Computed values

Crystal, Space group, Method, in-plane strain for the best simple epitaxial match to (001)-oriented InP [%]
Fe6ZrGe4, "R-3m, #166", DFT-r2SCAN, 14.4